Simulation summary

At the DFT (r2SCAN) level, an In atom (bonded to 5 O; 3.05 Å from the defect) at interstitial H (charge +1; as a hydroxyl; nearest metals In at 2.7 Å, Zn at 2.8 Å, In at 2.8 Å, In at 3.1 Å and In at 3.1 Å) in a-InGaZnO₄ obtained at a quenching rate of 270 K ps⁻¹ (remark: not checked against measurements; a learned potential made the glass; includes a lasting rearrangement of the glass; without the cell's charged background, about 0.2 eV higher per unit of positive charge; with the core hole its sign may differ) shows an initial-state indium 1s core-electron binding energy minus its mean value in the film without defects of 0.42 eV and a change in the atom's initial-state In 1s binding energy on introducing the defect of 0.29 eV.